Simulation summary

bare W(110), surface W atom (bonded to 10 W, and to 2 N of the adsorbate; level with the adsorbate-free surface's top heavy atom; one of 2 alike) beside intact adsorbed N2, coverage 0.88 per nm² / r2SCAN ΔSCF on r2SCAN+rVV10 geometries (remark: its lab check passed, but had no case like this) / binding energy E$_{b}$ of the tungsten 4f7/2 level with respect to the Fermi energy after calibration to one experimental line 31.52 eV / tungsten 4f7/2 core-electron binding energy shift (ΔCEBE) from the same level in the substrate 0.13 eV / W 4f7/2 core-level shift excluding final-state screening, relative to the same line of the substrate 0.29 eV / relaxation contribution to the W 4f7/2 chemical shift with respect to the substrate peak -0.16 eV